DFT-r2SCAN gives Nb2PSe2 in P63/mmc a shear elastic modulus of 28 GPa and a Young's modulus of 72 GPa.

r2SCAN+D4 predicts that triclinic (As$_{4}$S$_{5}$)(S$_{8}$)$_{3}$ in #1 has a shear elastic modulus of 4 GPa and a Young's modulus of 10 GPa.

DFT-r2SCAN predicts that tetragonal Ti-W-Au compound Ti$_{4}$W$_{8}$Au$_{3}$ in #107 has a shear elastic modulus of 86 GPa and a Young's modulus of 227 GPa.

DFT-r2SCAN predicts that monoclinic copper platinum oxide Cu$_{6}$PtO$_{8}$ in #12 has a shear elastic modulus of 27 GPa and a Young's modulus of 72 GPa.

DFT-r2SCAN predicts that hexagonal Ba$_{3}$O$_{2}$(O$_{2}$) in #194 has a shear elastic modulus of 15 GPa and a Young's modulus of 42 GPa.

r2SCAN+rVV10 gives monoclinic LiGeSi$_{3}$As$_{4}$ in #12 a shear elastic modulus of 19 GPa and a Young's modulus of 48 GPa.

DFT-r2SCAN gives tetragonal Ba$_{4}$Ti$_{6}$O$_{13}$N in #139 a shear elastic modulus of 88 GPa and a Young's modulus of 222 GPa.

DFT-r2SCAN predicts that orthorhombic Ta-Pd compound TaPd$_{2}$ in #71 has a shear elastic modulus of 78 GPa and a Young's modulus of 209 GPa.

DFT-r2SCAN predicts that cubic Co-Pt compound Co$_{7}$Pt in #225 has a shear elastic modulus of 100 GPa and a Young's modulus of 260 GPa.

DFT-r2SCAN predicts that PrPd3Be2 in C2/m has a shear elastic modulus of 41 GPa and a Young's modulus of 110 GPa.

DFT-r2SCAN predicts that tetragonal silver beryllium tin sulfide Ag$_{2}$BeSnS$_{4}$ in #121 has a shear elastic modulus of 22 GPa and a Young's modulus of 60 GPa.

DFT-r2SCAN predicts that hexagonal Zr-Ta-Pd compound ZrTaPd$_{6}$ in #194 has a shear elastic modulus of 89 GPa and a Young's modulus of 234 GPa.

DFT-r2SCAN predicts that orthorhombic potassium copper hafnium telluride K$_{2}$Cu$_{2}$HfTe$_{4}$ in #21 has a shear elastic modulus of 13 GPa and a Young's modulus of 33 GPa.

DFT-r2SCAN predicts that tetragonal Ba$_{9}$Sc$_{2}$Hf$_{6}$O$_{23}$F$_{2}$ in #139 has a shear elastic modulus of 83 GPa and a Young's modulus of 209 GPa.

r2SCAN+rVV10 predicts that orthorhombic SrCa$_{2}$GeI$_{2}$ in #22 has a shear elastic modulus of 16 GPa and a Young's modulus of 41 GPa.

DFT-r2SCAN predicts that monoclinic Ga$_{2}$Ge$_{2}$O$_{7}$ in #10 has a shear elastic modulus of 100 GPa and a Young's modulus of 257 GPa.

DFT-r2SCAN predicts that YZrNi2 in P21/m has a shear elastic modulus of 30 GPa and a Young's modulus of 83 GPa.

DFT-r2SCAN predicts that monoclinic Mg-Ru-Ga compound MgRu$_{4}$Ga$_{11}$ in #10 has a shear elastic modulus of 54 GPa and a Young's modulus of 141 GPa.

DFT-r2SCAN gives Ti6Al4N3 in R-3m a shear elastic modulus of 105 GPa and a Young's modulus of 258 GPa.

DFT-r2SCAN gives NbO(AsO4) in P21/c a shear elastic modulus of 37 GPa and a Young's modulus of 88 GPa.

DFT-r2SCAN gives orthorhombic Ba-Hf-Zr-Pb compound BaHfZr$_{5}$Pb in #63 a shear elastic modulus of 24 GPa and a Young's modulus of 62 GPa.

DFT-r2SCAN predicts that tetragonal Mn-Ir compound MnIr$_{2}$ in #139 has a shear elastic modulus of 164 GPa and a Young's modulus of 397 GPa.

DFT-r2SCAN gives Sc4SiN3 in P63/mmc a shear elastic modulus of 124 GPa and a Young's modulus of 298 GPa.

r2SCAN+rVV10 gives rhombohedral Cs-Ba-Ag-Au compound Cs$_{2}$Ba$_{4}$Ag$_{20}$Au$_{3}$ in #160 a shear elastic modulus of 11 GPa and a Young's modulus of 30 GPa.

DFT-r2SCAN gives orthorhombic calcium nickel oxide Ca$_{4}$Ni$_{3}$O$_{10}$ in #61 a shear elastic modulus of 78 GPa and a Young's modulus of 203 GPa.

DFT-r2SCAN predicts that monoclinic potassium lanthanum zirconium oxide K$_{2}$La$_{2}$Zr$_{3}$O$_{10}$ in #14 has a shear elastic modulus of 49 GPa and a Young's modulus of 128 GPa.

r2SCAN+rVV10 predicts that tetragonal silver cadmium tin sulfide Ag$_{2}$CdSnS$_{4}$ in #82 has a shear elastic modulus of 12 GPa and a Young's modulus of 34 GPa.

r2SCAN+rVV10 predicts that monoclinic Lu$_{4}$Zr$_{3}$O$_{10}$SCl$_{2}$ in #6 has a shear elastic modulus of 38 GPa and a Young's modulus of 98 GPa.

DFT-r2SCAN gives cubic magnesium nickel carbide Mg$_{2}$Ni$_{6}$C in #225 a shear elastic modulus of 80 GPa and a Young's modulus of 209 GPa.

DFT-r2SCAN gives triclinic scandium zirconium oxide Sc$_{4}$Zr$_{3}$O$_{12}$ in #2 a shear elastic modulus of 79 GPa and a Young's modulus of 209 GPa.

DFT-r2SCAN predicts that tetragonal Ta-Mn-Ga-Al compound TaMnGa$_{4}$Al$_{2}$ in #123 has a shear elastic modulus of 69 GPa and a Young's modulus of 170 GPa.

r2SCAN+rVV10 gives Ba2InO3Cl in P4/nmm a shear elastic modulus of 37 GPa and a Young's modulus of 97 GPa.